Calculated properties

| crystal | system | theory | remark | (+2/0) charge transition level above the VBM of amorphous InGaZnO$_4$ [eV] |
|---|---|---|---|---|
| vacant O site near the boundary between non-crystalline SiO$_2$ and non-crystalline InGaZnO$_4$ (model 2) | 0.5 Å deep in a-SiO$_2$, measured from interface 2 | TASK | one site in one model; includes a wider rearrangement of the stack; the same calculation in HSE06 missed its lab check | 1.59 |